Computed values

Task: estimate the HSE06 result for a Ti dopant on a Zn site (Ti_Zn) in inverse spinel Zn2SnO4 in #91 (Wyckoff 4a site, 6-fold coordinated by O, mean neighbour distance 2.13 Å).
Answer: shortest Ti–O bond length, q = +2 1.87 Å, Ti dopant offset from the lattice site at q = +2 0.06 Å, shortest Ti–O bond length, q = +1 2.02 Å and Ti dopant offset from the lattice site at q = +1 0.04 Å